TaVO4 [No. 26] was studied in GGA-PBEsol, where its speed of sound (longitudinal, polycrystalline) equals 4.566 km/s, its aggregate shear-wave velocity V_S equals 2.441 km/s and its Debye characteristic temperature from elastic data equals 354.9 K. Within SevenNet-0 (machine-learned potential), Ti6Al2O [Fm-3m] (on the lattice of Ti6In2O) is found to have a speed of sound (longitudinal, polycrystalline) of 5.744 km/s, an aggregate shear-wave velocity V_S of 2.558 km/s and a Debye characteristic temperature from elastic data of 339.7 K.